activated complex of the gas-phase oxygen transfer Ru(CH<sub>2</sub>CHCHCH<sub>2</sub>)(CO)<sub>2</sub> + N<sub>2</sub>O → RuO(CH<sub>2</sub>CHCHCH<sub>2</sub>)(CO)<sub>2</sub> + N<sub>2</sub>, singlet PES | ωB97X-D3(BJ) | bond-breaking N···O distance 1.59 Å | Mayer bond order (MBO) of the N–O bond being broken 0.61 | Ru-O distance (forming bond) 2.00 Å | MBO(Ru···O) for the bond being formed 0.68